DFT results

Al diffusion along the coincidence interface of Cu(111) with Al-terminated α-Al2O3(0001) (13:4 lattice match, 13.9° rotation, strains of -4.2% and -4.2% in Al<sub>2</sub>O<sub>3</sub>) was studied in DFT-PBEsol (remark: the same calculation in r2SCAN missed its lab check; an idealized interface; the cell's two interfaces act on each other across the thin layer), where its substitutional Al energy relative to the most stable Al site there equals 0.09 eV and its excess energy of interstitial or interstitialcy Al over the most favorable Al state there equals 0.90 eV. Within DFT (r2SCAN), Al diffusion along the coincidence interface of Ru(0001) with Si-terminated 3C-SiC(111) (matched at 4:3 surface cells, rotated by 30°, SiC strained by 1.4% and 1.4%) (remark: this method missed its lab check; an idealized interface) is found to have a substitutional Al energy relative to the most stable Al site there of 0.00 eV and an energy difference between the substitutional Al–vacancy pair on Ru sites and the most stable state of Al there of 1.89 eV. diffusion of Al along the Mo(110)–β-Si<sub>3</sub>N<sub>4</sub>(0001) coincidence boundary (15:2 lattice match, 19.5° rotation, strains of 3.6% and 1.5% in Si<sub>3</sub>N<sub>4</sub>) was studied in DFT-PBEsol (remark: the same calculation in r2SCAN missed its lab check; an idealized interface), where its substitutional Al energy relative to the most stable Al site there equals 0.00 eV, its energy difference between the substitutional Al–vacancy pair on Mo sites and the most stable state of Al there equals 1.10 eV and its excess energy of interstitial or interstitialcy Al over the most favorable Al state there equals 0.67 eV. Within RPBE, Al diffusion along the (21-31) twin boundary in hcp Ru (remark: the same calculation in r2SCAN missed its lab check) is found to have a substitutional Al energy relative to the most stable Al site there of 0.00 eV, an energy difference between the substitutional Al–vacancy pair on Ru sites and the most stable state of Al there of 1.10 eV and an excess energy of interstitial or interstitialcy Al over the most favorable Al state there of 1.02 eV. Within DFT-PBEsol, Al diffusion along the Σ19 (331)[1-10] symmetric tilt grain boundary in fcc Cu (remark: the same calculation in r2SCAN missed its lab check) is found to have a substitutional Al energy relative to the most stable Al site there of 0.00 eV, an energy difference between the substitutional Al–vacancy pair on Cu sites and the most stable state of Al there of 0.69 eV and an excess energy of interstitial or interstitialcy Al over the most favorable Al state there of 0.80 eV. Al diffusion along the Σ5 (310)[001] symmetric tilt grain boundary in fcc Ir was studied in DFT-PBEsol (remark: the same calculation in r2SCAN missed its lab check), where its substitutional Al energy relative to the most stable Al site there equals 0.00 eV, its energy difference between the substitutional Al–vacancy pair on Ir sites and the most stable state of Al there equals 1.56 eV and its excess energy of interstitial or interstitialcy Al over the most favorable Al state there equals 0.76 eV.